Computed values

Within r2SCAN, interstitial N in LiTaO2 (P63/mmc) (remark: may include the filling of a band) is found to have a binding energy of an extra nitrogen atom to the host lattice of -4.13 eV.